crystal & case & method & remark & result \\
\hline
amorphous InGaZnO4 of low density (5.53 g/cm³) & In atom (with a share of the trapped electrons; neighbours O at 2.14, 2.23 and 2.25 Å; nearest metal Zn at 2.67 Å; 2.87 Å from the defect) at an O vacancy holding one H (charge -1; as H on metal; the missing O was bonded to 1 In, 1 Ga and 1 Zn; nearest metals Zn at 1.8 Å, In at 2.4 Å, Ga at 2.8 Å, In at 2.9 Å and Zn at 3.0 Å) & LAK on r²SCAN geometries & such values missed their lab check, which had only other elements; a learned potential made the glass; metals trap two of the electrons, and in HSE06 such forms are almost never as stable as charge +1; includes a lasting rearrangement of the glass & indium-115 quadrupolar coupling C_Q -340 MHz; quadrupole asymmetry parameter η 0.75 \\
non-crystalline In–Ga–Zn oxide with [In]:[Ga]:[Zn] = 10:1:1 & In atom (bonded to 5 O at 2.11 to 2.23 Å), defect-free, quenched sample 1 & r²SCAN with semicore states & such values missed their lab check, which had only other elements; a learned potential made the glass & indium-115 quadrupolar coupling C_Q 203 MHz \\